Computed values

Within HSE06 on r²SCAN geometries, interstitial H (charge 0; as H on metal; nearest metals Zn at 1.7 Å, Zn at 1.7 Å, Ga at 3.0 Å, Zn at 3.3 Å and In at 3.4 Å) in amorphous InGaZnO4 of low density (5.53 g/cm³) (remark: not checked against measurements; a learned potential made the glass; the structure isn't a minimum in HSE06; this form is never the stable one in HSE06) is found to have a standard deviation of the full EPR spectrum due to In, Ga and H hyperfine splittings of 13.8 mT, a second-moment width √M$_{2}$ of the full In, Ga and H ESR hyperfine envelope omitting the nucleus with the largest share of M$_{2}$ of 4.3 mT and a spin PR (fraction of the ~170-atom supercell) of 0.048.